Calculated properties

Calculations on a nanosheet of GaSe with PBEsol yield an electron affinity of 3.78 eV.
With PBEsol, we obtain for HfWO4 (space group P2_1) a lattice constant a of 5.028 Å, a lattice constant b of 4.997 Å, a lattice constant c of 5.260 Å, a density of 10.97 g/cm³, a mean distance to the nearest neighbour of 2.047 Å and a β of the conventional cell of 102.4 °.
With PBE, we obtain for LiBaGaF6 (space group P-31c) a mean electron effective mass of 0.60 m_e.
With PBE, we obtain for CuAlTe2 (space group I-42d) a lowest optical phonon at the zone centre (negative if imaginary) of 57.29 cm⁻¹.